Formula	System	Method	Bond length F-Ta [Å]	Hydrogen-bond length from H to its acceptor (accepted from N) [Å]	Height above the adsorbate-free surface's top heavy atom [Å]
β-Si3N4(0001) with 6.0 NH2 and 6.0 NH per nm²	F atom (bonded to Ta; accepting an H bond from N; one of 5 alike) of intact adsorbed TaF5, coverage 0.67 per nm²	r²SCAN+rVV10	1.90	2.16	1.8